Calculated properties

crystal	symmetry	theory	remark	formation energy [eV per atom]
Ti3Ru4Cu	Pmmm	hybrid DFT (HSE06)	doubtful: it includes the strain energy of another functional's geometry	-0.64
BaMnWO6	P312	WC	doubtful: it includes the strain energy of another functional's geometry	-2.45
Tl2FBr	R-3m	DFT (r2SCAN)	-	-1.43
Ag₃BiSe₄ (silver bismuth selenide)	P-43m	DFT (r2SCAN)	-	-0.10